Within optB88-vdW, LaMo2C2 in I4/mmm is found to have an electronic DOS in a window of about ±0.4 eV centered on the Fermi energy of 0.518 states/eV per atom. Y3Au3Ag3Al2Ga in Imm2 (under uniaxial strain of +3.6% in the [001] direction, other dimensions fixed) was studied in DFT-HSE06, where its electronic DOS in a window of about ±0.4 eV centered on the Fermi energy equals 0.315 states/eV per atom.